[PET-OMat-S (machine-learned potential)] Rb4PdPtC4 (rubidium palladium platinum carbide) [C2/m], (010)-oriented surface, 10.7 Å film: specific surface energy = 0.26 J/m^2
[r²SCAN+rVV10] (010) intermetallic Fe3CoPdNi surface [Amm2], 7.1 Å film: theoretical band gap = 0.00 eV